formula, space group, method, remark, electronic DOS in a window of about ±0.2 eV centered on the Fermi energy [states/eV per atom], spin polarization around the Fermi energy [%], highest spin moment of any atom [Bohr magnetons]
monoclinic Hf₂CrMn₂Fe, C2/m, rVV10, doubtful, 0.855, 17.57, 1.575